First-principles data

DD-RSH-CAM run on cubic strontium titanate, substitutional iridium on the strontium site finished: nearest-neighbour Ir–O distance, charge state +5 = 1.75 Å, magnitude of the Ir displacement from its lattice site for defect charge +5 = 0.99 Å, nearest-neighbour Ir–O distance, charge state +2 = 1.90 Å, magnitude of the Ir displacement from its lattice site for defect charge +2 = 1.07 Å, nearest-neighbour Ir–O distance, charge state +1 = 1.93 Å, magnitude of the Ir displacement from its lattice site for defect charge +1 = 1.06 Å